triclinic boron phosphate (BPO<sub>4</sub>) (P1, triclinic)
functional: MACE-MPA-0 (machine-learned potential)
energy per atom referenced to the P3121 atomic arrangement: 90.75 meV per atom